{"compound": "rearranged form of bare monoclinic ZrO2(001), after replacing 5.6 O per nm² by S", "system": "1.07 nm² surface cell", "method": "HSE06//r²SCAN+rVV10", "remark": "a rebuilt layer, which a real surface needn't reach", "shift of the vacuum level from the unmodified surface, relative to the potential deep in the slab [eV]": 0.92}
{"compound": "reaction HCOOH* → HCO* + OH* on Ru(0001) precovered with 1.9 (MeCp) per nm²", "system": "surface cell area 1.59 nm²", "method": "harmonic transition-state theory on RPBE//rev-vdW-DF2", "remark": "any barrier to entering the layer is left out", "decadic logarithm of the reactive sticking coefficient at 300 °C in the absence of blocking by the layer": -8.7}